transition-state theory on r²SCAN+rVV10 run on amorphous WO3 slab with a surface OH density of 4.1 per nm², modeling the native oxide on tungsten, reaction C2H5O* → C2H4 + O* + H* at a full inhibitor layer of ethanol (bound by EtOH + OH* → C2H5O* + H2O; 3.4 per nm²), supercell area of 1.46 nm² (remark: this method missed its lab check on layers' densities and losses; a lower path may exist; may be too low, as electrons probably enter the slab's coarsely sampled conduction band; one patch of a glass that a learned potential made; with estimated vibrations) finished: decadic logarithm of the prefactor k0 (in s⁻¹) for the forward step at 250 °C = 13.3, log10 k_fwd (k_fwd in s⁻¹) at 250 °C = -2.6
transition-state theory on r²SCAN+rVV10 run on a-HfO2 with an OH site density of 6.7 sites/nm², reaction C3H7O* → C3H6 + O* + H* at a full inhibitor layer of isopropanol (bound by iPrOH + OH* → C3H7O* + H2O; 5.0 per nm²), supercell area of 1.19 nm² (remark: this method missed its lab check on layers' densities and losses; a lower path may exist; one patch of a glass that a learned potential made; with estimated vibrations) finished: decadic logarithm of the prefactor k0 (in s⁻¹) for the forward step at 250 °C = 13.2, log10 k_fwd (k_fwd in s⁻¹) at 250 °C = -4.5